crystal, symmetry, theory, CBM effective mass [m0]
SrAl2ZrO6, R32, GGA-PBEsol, 1.50